Li2HgSiS3Se [Cm], Cm order with 50% unlike pairs
functional: SCAN0
remark: doubtful: it includes the strain energy of another functional's geometry
total energy with respect to the Cm configuration with 67% unlike-atom pairs: 5.923 meV atom⁻¹

Cu₂HgSiSeTe₃ [P1]
functional: WC
remark: doubtful: it includes the strain energy of another functional's geometry
total energy with respect to the Cm configuration with 67% unlike-atom pairs: 15.92 meV atom⁻¹

CdZn2HgSe3Te [Cm], Cm order with 50% unlike pairs
functional: SCAN0
remark: doubtful: it includes the strain energy of another functional's geometry
total energy with respect to the Cm configuration with 67% unlike-atom pairs: 6.725 meV atom⁻¹

MgCu₂SiSSe₃ [Cm], ordered, space group Cm, 50% unlike pairs
functional: r2SCAN
total energy with respect to the Cm configuration with 67% unlike-atom pairs: 20.13 meV atom⁻¹

Cd₃AlGa₂Bi₃Te₃ [Cm], ordered, space group Cm, 56% unlike pairs
functional: LDA
remark: doubtful: it includes the strain energy of another functional's geometry
total energy with respect to the Cm configuration with 67% unlike-atom pairs: -0.080 meV atom⁻¹

Mg₂AgGaTe₃Se [P1]
functional: CAM-B3LYP
remark: doubtful: it includes the strain energy of another functional's geometry
total energy with respect to the Cm configuration with 67% unlike-atom pairs: 11.55 meV atom⁻¹

Mn6Fe3Co2Ni [Cc]
functional: HSEsol
remark: doubtful: it includes the strain energy of another functional's geometry
total energy with respect to the Cm configuration with 67% unlike-atom pairs: 0.079 meV atom⁻¹

Ag₂CdSiSTe₃ [P1], ordered, space group P1, 50% unlike pairs
functional: HSE06
total energy with respect to the Cm configuration with 67% unlike-atom pairs: 3.644 meV atom⁻¹